Computed values

With HSE06, we obtain for orthorhombic BeMg₃S₃Te (space group Amm2, No. 38) an energy at which optical absorption first reaches 10 per micrometre of 4.709 eV, a power reflection coefficient at 589 nm of 13.86 %, a real refractive index (589 nm) of 2.186, an absorption index k at 589 nm of 0.000, a real refractive index (193 nm) of 2.894 and an absorption index k at 193 nm of 1.284.
Calculations on monoclinic GeS₃Sr₂ (space group C2/c, No. 15) with PBEsol yield an energy at which optical absorption first reaches 10 per micrometre of 2.470 eV, a power reflection coefficient at 589 nm of 27.45 %, a real refractive index (589 nm) of 3.201, an absorption index k at 589 nm of 0.001, a real refractive index (193 nm) of 1.633 and an absorption index k at 193 nm of 1.533.
Calculations on monoclinic AgCdInMgS₄ (space group Cm, No. 8) with r²SCAN yield an energy at which optical absorption first reaches 10 per micrometre of 3.264 eV, a power reflection coefficient at 589 nm of 18.13 %, a real refractive index (589 nm) of 2.470, an absorption index k at 589 nm of 0.168, a real refractive index (193 nm) of 2.263 and an absorption index k at 193 nm of 1.345.
With mBJ, we obtain for Sn3GeTe4 (space group P2/c) (+3% uniaxial strain along [001]) (remark: doubtful: so small a gap may close between the k-points) an energy at which optical absorption first reaches 10 per micrometre of 0.904 eV, a power reflection coefficient at 589 nm of 69.80 %, a real refractive index (589 nm) of 3.618, an absorption index k at 589 nm of 5.156, a real refractive index (193 nm) of 1.354 and an absorption index k at 193 nm of 1.711.
With LAK, we obtain for Sn2MgO3 (space group Pmn21) (+2% biaxial strain in the (001) plane, other dimensions held) an energy at which optical absorption first reaches 10 per micrometre of 2.280 eV, a power reflection coefficient at 589 nm of 23.50 %, a real refractive index (589 nm) of 2.877, an absorption index k at 589 nm of 0.111, a real refractive index (193 nm) of 1.675 and an absorption index k at 193 nm of 0.974.
With M06-SX, we obtain for HfO2 (space group Pa-3) an energy at which optical absorption first reaches 10 per micrometre of 7.091 eV, a power reflection coefficient at 589 nm of 12.06 %, a real refractive index (589 nm) of 2.064, an absorption index k at 589 nm of 0.000, a real refractive index (193 nm) of 2.601 and an absorption index k at 193 nm of 0.000. As measured, HfO2 (phase not stated) has a refractive index of 2.08 (at 480 nm).
With PBEsol, we obtain for NaZrPO5 (space group C2/c) (+1.2% biaxial strain in the (001) plane) an energy at which optical absorption first reaches 10 per micrometre of 4.667 eV, a power reflection coefficient at 589 nm of 9.921 %, a real refractive index (589 nm) of 1.920, an absorption index k at 589 nm of 0.000, a real refractive index (193 nm) of 1.683 and an absorption index k at 193 nm of 0.661.
Calculations on tetragonal O₂Se (space group P4₂/mbc, No. 135) (-3.6% [100] uniaxial strain) with M11-L yield an energy at which optical absorption first reaches 10 per micrometre of 4.620 eV, a power reflection coefficient at 589 nm of 12.44 %, a real refractive index (589 nm) of 2.090, an absorption index k at 589 nm of 0.000, a real refractive index (193 nm) of 1.986 and an absorption index k at 193 nm of 1.242. In the lab, unstrained O2Se (P42/mbc) shows a refractive index of 1.76 (at 589 nm).
Calculations on orthorhombic CuGaO₂ (space group Pna2₁, No. 33) with r²SCAN yield an energy at which optical absorption first reaches 10 per micrometre of 2.252 eV, a power reflection coefficient at 589 nm of 16.20 %, a real refractive index (589 nm) of 2.246, an absorption index k at 589 nm of 0.430, a real refractive index (193 nm) of 1.873 and an absorption index k at 193 nm of 0.692.
With PBEsol, we obtain for rhombohedral Be₂NaP₃Zn₂ (space group R3m, No. 160) (R3m-type order, 50% pairs of dissimilar atoms) an energy at which optical absorption first reaches 10 per micrometre of 1.869 eV, a power reflection coefficient at 589 nm of 34.32 %, a real refractive index (589 nm) of 3.746, an absorption index k at 589 nm of 0.538, a real refractive index (193 nm) of 1.027 and an absorption index k at 193 nm of 2.617.
Calculations on cubic As₄GeS₈ (space group F4̄3m, No. 216) with rSCAN yield an energy at which optical absorption first reaches 10 per micrometre of 1.860 eV, a power reflection coefficient at 589 nm of 37.75 %, a real refractive index (589 nm) of 4.078, an absorption index k at 589 nm of 0.646, a real refractive index (193 nm) of 1.631 and an absorption index k at 193 nm of 2.139.
With r²SCAN, we obtain for trigonal AgCl₆RbSi (space group P312, No. 149) (at 2 GPa) an energy at which optical absorption first reaches 10 per micrometre of 5.501 eV, a power reflection coefficient at 589 nm of 8.248 %, a real refractive index (589 nm) of 1.806, an absorption index k at 589 nm of 0.000, a real refractive index (193 nm) of 2.180 and an absorption index k at 193 nm of 0.343.